Simulation summary

HSE06 gives trigonal BaMg₂FeH₈(101̄0) surface (#164) (film thickness 7.8 Å) an IP of 5.15 eV.
EAM (force field) gives α-TiCu₄ a single-crystal elastic constant C11 of 112.3 GPa, a single-crystal elastic constant C12 of 55.84 GPa, a single-crystal elastic constant C13 of 56.01 GPa, a single-crystal elastic constant C33 of 75.67 GPa and a single-crystal elastic constant C44 of 41.02 GPa.